Computed values

| formula | system | theory | remark | average bond length of 3-fold coordinated O at the surface with the higher vacuum level [Å] | mean Bader charge on O atoms coordinated to 3 cations on the higher-vacuum-level face [e] | average cation–OH bond length for OH coordinated to 1 cation on the higher-vacuum-level face [Å] | avg. Bader charge of 1-fold cation-coordinated OH on the slab face with higher E_vac [e] | mean length of the bonds from μ_2-OH to cations on the higher-vacuum-level face [Å] | mean q_Bader of OH bound to 2 cations (face with higher E_vac) [e] |
|---|---|---|---|---|---|---|---|---|---|
| unsupported (201) nanosheet comprising 8 cationic layers of antipolar Pbca-Hf0.5Zr0.5O2 | cations ordered in alternating Hf and Zr planes, 3 H2O added to each face of the 75 Å² surface cell, Miller indices for a 10.0 × 5.2 × 5.1 Å cell | r²SCAN+rVV10 | not checked against measurements; sensitive to the arrangement of H | 2.10 | -1.30 | 1.98 | -0.65 | 2.19 | -0.70 |